Calculated properties

Within HSE06 + transition-state theory with a kT/h prefactor, a regular O atom near the interface of Al2O3 on cation-terminated In0.5Ga0.5As(001) (1.5 Å into the amorphous Al2O3 from interface 2, the lower cation-terminated (001) face of In0.5Ga0.5As against Al2O3, total charge +1, reaction: H in a bond of the channel → H on the interface's O) (remark: one path at one site in one model; the bonds that change differ from those named; not checked against measurements) is found to have a log10 kf (kf in s⁻¹, ZPE-corrected) at 125 °C of 1.6 and a log10 kf (kf in s⁻¹, ZPE-corrected) at 400 °C of 6.4.